| crystal | space group | theory | reflectance (λ = 450 nm) [%] | reflectance (λ = 550 nm) [%] | reflectance (λ = 633 nm) [%] | reflectance (λ = 650 nm) [%] |
|---|---|---|---|---|---|---|
| Sr3Cu2Ga9 | Immm | DFT (r2SCAN) | 62 | 61 | 61 | 61 |